Calculated properties

Within DFT (PBEsol), an ultrathin sheet of gallium(II) sulfide (GaS) (in-plane ε_xx = ε_yy = +3%) (remark: doubtful) is found to have a hole mass (harmonic mean over directions) of 2.091 m_e.

ZnNiC2O6 [R-3] was studied in DFT (PBE), where its hole mass (harmonic mean over directions) equals 2.095 m_e and its largest spin moment on one atom equals 1.601 μB.

Pb2STe [C2/m] (+3% uniaxial strain along [001]) was studied in DFT (r2SCAN), where its hole mass (harmonic mean over directions) equals 0.140 m_e.

GaCuAsCl [I2_12_12_1, #24] (at 4 GPa) was studied in PBE+D3(BJ) (remark: doubtful), where its hole mass (harmonic mean over directions) equals 0.847 m_e.

Within r²SCAN+rVV10, SnGe4SeTe4 [Cm, #8] (-2% (100) biaxial strain) is found to have a hole mass (harmonic mean over directions) of 0.146 m_e, an energy relative to the unstrained cell of 4.160 meV/atom and a mean in-plane stress, positive in tension of -1.166 GPa.

Within DFT (PBE), IGZO (InGaZnO4) [R3m, #160] (uniaxial strain ∥ [0001]: +3%) is found to have a hole mass (harmonic mean over directions) of 1.064 m_e.

ScSi2TaO8 [I-4m2] (+1% uniaxial strain along [001]) was studied in DFT (PBE), where its hole mass (harmonic mean over directions) equals 2.478 m_e, its energy relative to the unstrained cell equals 1.281 meV/atom and its uniaxial stress, positive in tension equals 3.770 GPa.

Within DFT (PBEsol), an ultrathin sheet of HfSSe is found to have a hole mass (harmonic mean over directions) of 0.192 m_e.

Within DFT (PBE), Ta2O5 [Cmmm] (+3% uniaxial strain along [100], other dimensions held) is found to have a hole mass (harmonic mean over directions) of 2.312 m_e, an energy relative to the unstrained cell of 12.89 meV/atom and a uniaxial stress, positive in tension of 9.776 GPa.

Mo2V2O11 [R-3m, #166] (-1.5% strain along the [0001] axis, no transverse cell relaxation) was studied in r²SCAN+D3(BJ)-ATM (remark: doubtful), where its hole mass (harmonic mean over directions) equals 2.064 m_e.

Within WC, SnGe3Si2N8 [Pm, #6] (uniaxial strain ∥ [100]: +2.4%) (remark: doubtful) is found to have a hole mass (harmonic mean over directions) of 1.667 m_e.

HfSc2SrO6 [Imm2, #44] (+1.5% (001) biaxial strain) was studied in r²SCAN+rVV10, where its hole mass (harmonic mean over directions) equals 1.318 m_e, its energy relative to the unstrained cell equals 4.035 meV/atom and its mean in-plane stress, positive in tension equals 3.346 GPa.